Q: What does DFT (LDA) give for Al3As4B (R3m)?
A: The calculated band gap is 0.43 eV.

Q: What does AM05 give for a neutral rhodium vacancy in rutile-type rhodium dioxide (24-atom host supercell)?
A: The density of states within about 0.4 eV of the Fermi level is 0.665 states/eV per atom.

Q: What does optB88-vdW give for a Ba2IrO4(001) slab (I4/mmm) (13.1 Å thick) (remark: doubtful: it includes the strain energy of another functional's geometry)?
A: The surface energy is 0.56 J/m².

Q: What does vdW-DF give for a hcp technetium(10-10) slab (P63/mmc) (11.8 Å thick)?
A: The work function is 4.14 eV.
Experiment gives Tc (P63/mmc) a work function of 4.58 eV (polycrystal).

Q: What does HSEsol give for Na2FeO4 (Cmcm)?
A: The calculated widest gap near the Fermi level is 2.761 eV, the calculated gap between filled and empty levels is 2.761 eV and the largest spin moment on one atom is 1.477 μB.

Task: estimate the PBE+D3(BJ) result for HfSrTe6 (Amm2).
Answer: density of states within about 0.2 eV of the Fermi level 0.374 states/eV per atom

Q: What does DFT (LDA) give for a neutral tellurium vacancy (site 1 of 2) in GaIn2Te3 (Immm) (30-atom host supercell)?
A: The density of states within about 0.4 eV of the Fermi level is 0.443 states/eV per atom.

Q: What does PET-OMAD-S (machine-learned potential) give for Al3In2N9Sc3Y (P31m)?
A: The volume is 10.8 Å³ per atom.

Q: What does optB86b-vdW give for CdCl8Mg2Zn (P-1) (remark: doubtful)?
A: The hole mass (harmonic mean over directions) is 1.367 m_e.

Task: estimate the PET-MAD-S 1.6 (machine-learned potential) result for a neutral Mo interstitial in TaMoSe3Te (P3m1) (24-atom cell, from the pure elements) (remark: doubtful: it includes the strain energy of another functional's geometry).
Answer: formation energy 1.43 eV

Task: estimate the DFT-r2SCAN result for CHfN2Ti2 (I4/mmm).
Answer: density of states within about 0.2 eV of the Fermi level 0.364 states/eV per atom

Q: What does DFT-PBEsol give for an alpha-lithium iodate(10-10) slab (4.7 Å thick)?
A: The electron affinity is 2.06 eV.